formula; space group; measured; functional; result
Rb2Li2SiO4; #2; -; r2SCAN meta-GGA; "density 3.60 g/cm³; energy above competing phases -18 meV/atom; cohesive energy 4.69 eV/atom"
LiCaPO4; Cmcm; -; r2SCAN meta-GGA; "density 2.88 g/cm³; cohesive energy 5.51 eV/atom"
MnNi6Zn; #123; -; r2SCAN meta-GGA; "density 8.87 g/cm³; energy above competing phases 14 meV/atom; cohesive energy 4.23 eV/atom; states at Fermi level 0.58 per eV per atom"
Tm5RuIn4; #123; -; r2SCAN meta-GGA; "density 9.78 g/cm³; energy above competing phases -1 meV/atom; states at Fermi level 0.43 per eV per atom"
TiGa6; #194; -; r2SCAN meta-GGA; "density 6.52 g/cm³; energy above competing phases -1 meV/atom; cohesive energy 3.33 eV/atom; states at Fermi level 0.38 per eV per atom"
SrBi2W4O16; #15; -; r2SCAN+rVV10; "density 8.04 g/cm³; cohesive energy 6.03 eV/atom"
MgGa2Te4; #82; -; r2SCAN+rVV10; "density 5.01 g/cm³; energy above competing phases -5 meV/atom; cohesive energy 3.13 eV/atom"
Ag2BeSnTe4; I-42m; -; r2SCAN+rVV10; "density 5.93 g/cm³; energy above competing phases 57 meV/atom; cohesive energy 3.12 eV/atom; states at Fermi level 0.06 per eV per atom"
ScHf3N4; #166; -; r2SCAN meta-GGA; "density 11.46 g/cm³; cohesive energy 7.28 eV/atom; states at Fermi level 0.264 per eV per atom"
perovskite GdMnO3; -; -; r2SCAN+U; "density 7.41 g/cm³; energy above competing phases -40 meV/atom"
Mg5In3; Fmmm; -; r2SCAN meta-GGA; "density 4.31 g/cm³; energy above competing phases 11 meV/atom; cohesive energy 2.09 eV/atom; states at Fermi level 0.33 per eV per atom"
FeSiB; Cmcm; -; r2SCAN meta-GGA; "density 5.26 g/cm³; energy above competing phases 291 meV/atom; cohesive energy 5.11 eV/atom; states at Fermi level 0.33 per eV per atom"
tetragonal LaBiOS2; -; -; r2SCAN+rVV10; "density 6.26 g/cm³; energy above competing phases -5 meV/atom; cohesive energy 5.14 eV/atom"
MnCo; Pm-3m; -; r2SCAN meta-GGA; "density 8.25 g/cm³; energy above competing phases 71 meV/atom; cohesive energy 4.10 eV/atom; states at Fermi level 0.74 per eV per atom"
Fe3O2(BO3); Pbam; density 4.7 g/cm³ (paigeite); r2SCAN+U; "density 4.76 g/cm³; energy above competing phases -23 meV/atom"
Ac2IrBr; #166; -; r2SCAN meta-GGA; "density 8.96 g/cm³; energy above competing phases -104 meV/atom; cohesive energy 5.25 eV/atom; states at Fermi level 0.26 per eV per atom"